crystal, case, theory, remark, result
an isolated pair of neutral Al and Si atoms, "lowest electronic state found, positive if the Si end is positive", scalar-relativistic r²SCAN, -, dipole moment at a separation of 0.4 Å 0.13 D; dipole moment at a separation of 0.45 Å 0.15 D; dipole moment at a separation of 0.5 Å -1.54 D; dipole moment at a separation of 0.6 Å -0.55 D; dipole moment at a separation of 0.7 Å -0.64 D; dipole moment at a separation of 0.8 Å -0.73 D
gaseous WF(NH2), name: amidofluorotungsten, ωB97M-V without VV10//ωB97X-D3(BJ), a ground state's spin is unsure, μ 3.24 D